DFT-LDA gives NiSnPd3Al (P-6m2) a density of states N(E) averaged over approximately E$_F$ ± 0.2 eV of 0.442 states/eV per atom.